amorphous InGaZnO₄ with a low mass density of 5.53 g cm⁻³, Zn atom (neighbours O at 1.99, 2.00, 2.09, 2.11 and 2.11 Å; nearest metal Zn at 3.01 Å; 6.3 Å from the defect) at an O vacancy (charge +1; the missing O was bonded to 3 In and 1 Ga; nearest metals Ga at 2.2 Å, In at 2.3 Å, In at 2.4 Å, In at 2.8 Å and In at 3.0 Å); r2SCAN (remark: not checked against measurements; a learned potential made the glass; the isotropic part lacks core polarization; this form is never the stable one in HSE06); isotropic ⁶⁷Zn hyperfine coupling constant 7.6 MHz; zinc-67 principal hyperfine parameter A of smallest magnitude 4.8 MHz; principal ⁶⁷Zn hyperfine coupling constant of intermediate magnitude 7.4 MHz; ⁶⁷Zn HFC tensor principal value of greatest magnitude 10.6 MHz